DFT (r2SCAN) predicts that orthorhombic Al4Pt5PdCe2 in Cmmm, no. 65 (in the Ca2PdPt5Al4 lattice) (remark: doubtful) has a D(E) averaged from about 0.4 eV below to about 0.4 eV above EF of 0.845 states/eV per atom. PBEsol+DMFT gives orthorhombic Ni3Fe8Mn in Pmmm, no. 47 (at 2.5 GPa) a largest lasting magnetic moment of any d shell in the paramagnetic regime of 3.271 Bohr magnetons and a largest unscreened (instantaneous) d-shell local moment of 3.499 Bohr magnetons. WC gives ZrTiCo2 in Fm-3m (-0.8% biaxial strain in the (111) plane) a D(E) averaged from about 0.2 eV below to about 0.2 eV above EF of 1.105 states/eV per atom, a Fermi-surface average of vF of 2.787 10⁵ m/s, a spin polarization near the Fermi level of 12.91 % and a maximum spin magnetic moment on a single atom of 0.852 Bohr magnetons. DFT (r2SCAN) gives EuCa6 in R-3 a volume per atom of 43.3 Å^3/atom. DFT (LDA) predicts that tetragonal IrPtBaGe2 in I-4m2, no. 119 has a D(E) averaged from about 0.2 eV below to about 0.2 eV above EF of 0.426 states/eV per atom. DFT (r2SCAN) gives rhombohedral Sn2Pb3SSe4 in R3m, no. 160 (ε_biax = -4.5% in the (0001) plane) a volume per atom of 26.7 Å^3/atom. DFT-PBEsol gives tetragonal GdSH in P4/nmm, no. 129 (at 4 GPa) a volume per atom of 14.6 Å^3/atom. DFT (r2SCAN) predicts that monoclinic ordered Al0.5In0.5Bi2Se4 in P2/m, no. 10 (+2% [100] uniaxial strain) has a volume per atom of 27.7 Å^3/atom. DFT (LDA) predicts that delta′-Ti2N (+1.2% [001] uniaxial strain) has a D(E) averaged from about 0.2 eV below to about 0.2 eV above EF of 0.424 states/eV per atom. SevenNet-0 (machine-learned potential) gives Ni2AgIn4 in R-3m (remark: without LO-TO splitting) an ω_max(Γ) of 175 cm⁻¹. SCAN gives hexagonal IrGe in P6_3mc, no. 186 (remark: doubtful: it includes the strain energy of another functional's geometry) a ΔE (vs. Pnma phase) of 564.6 meV atom⁻¹. PET-MAD-S 1.6 (machine-learned potential) gives rhombohedral AgF2H in R-3m, no. 166 a volume per atom of 13.8 Å^3/atom.